Simulation summary

GLLB-SC gives paraelectric LiNbO3 (R-3c) (at 16 GPa) a hole effective mass (harmonic mean over directions) of 0.876 mₑ.

DFT-LDA predicts that In1 O3 Sc1 (P6_3/mmc, No. 194) has a volume per atom of 12.5 Å^3/atom.

SCAN gives ZnSn2GeO4 (Cm) (at 2 GPa) a theoretical direct gap Eg,dir of 1.451 eV.

DFT (PBEsol) predicts that caesium chromium tribromide (C2/m, No. 12) has a max. atomic spin moment ms of 3.609 μB.

GFN1-xTB (tight binding) predicts that Al1 As2 Ga2 P1 (I-4m2, No. 119) ([100] axis strained uniaxially by +1.5%) has a strain energy per atom of 1.310 meV/atom and a uniaxial normal stress (compression negative) of 1.210 GPa.

DFT (r2SCAN) gives Cr2 Mo1 N4 Ti1 (P2/m, No. 10) (keeping the HfTiCr2N4 lattice) (remark: doubtful) a density of states within about 0.2 eV of the Fermi energy of 0.440 states/eV per atom, a spin polarisation of the electronic states near the Fermi level of 28.36 % and a max. atomic spin moment ms of 2.703 μB.

WC gives cubic perovskite potassium bismuthate (under 2 GPa pressure) a D(EF) of 0.483 states/eV per atom.

DFT (PBE) gives Ni3ZnN (Pm-3m) a density of states within about 0.2 eV of the Fermi energy of 0.676 states/eV per atom.

PBE0@PBE gives a nanosheet of ordered In0.5Ga0.5Se0.5Te0.5 (strained +1.2% along both in-plane axes) a theoretical energy band gap of 1.83 eV.

DFT (PBE) gives PbHgTe2 (R-3m) an incompressibility of 40 GPa.

DFT (PBE) predicts that Pb4 Se5 Sn1 (I4/mmm, No. 139) ([001] axis strained uniaxially by +1.6%) has a strain energy per atom of 2.480 meV/atom and a uniaxial normal stress (compression negative) of 1.643 GPa.

DFT (PBEsol) predicts that Co6 Ni1 Pd1 (Pm, No. 6) (biaxial ε∥ = -3%, (001) plane) (remark: doubtful) has a strain energy per atom of 34.25 meV/atom.